{"compound": "MnP-type iridium monosilicide", "space_group": "Pnma", "system": "shear strain of +6.75% between the [100] and [010] directions", "method": "r2SCAN", "lowest zone-centre optic mode frequency (negative when imaginary) [cm⁻¹]": 81.83}